formula	symmetry	theory	result
Co2VSi	P4/mmm	DFT (r2SCAN)	field gradient Vzz (Co) -1.47 ×10²¹ V/m²; field gradient's asymmetry (Co) 0.00; quadrupole coupling size (Co) 14.9 MHz; highest NQR line (Co) 3.19 MHz; field gradient Vzz (V) 2.22 ×10²¹ V/m²; field gradient's asymmetry (V) 0.00
Pd2RhTe6	P-31m	r2SCAN+rVV10	field gradient Vzz (Te) -13.1 ×10²¹ V/m²; field gradient's asymmetry (Te) 0.97
SrAu2SnGe	P4/nmm	DFT (r2SCAN)	field gradient Vzz (Sr) 1.74 ×10²¹ V/m²; field gradient's asymmetry (Sr) 0.00; quadrupole coupling size (Sr) 12.8 MHz; highest NQR line (Sr) 2.13 MHz; field gradient Vzz (Sn) -11.3 ×10²¹ V/m²; field gradient's asymmetry (Sn) 0.00
Ca5Ge2P6	Pbam	DFT (r2SCAN)	field gradient Vzz (Ge) -5.03 ×10²¹ V/m²; field gradient's asymmetry (Ge) 0.26; quadrupole coupling size (Ge) 23.8 MHz; highest NQR line (Ge) 3.95 MHz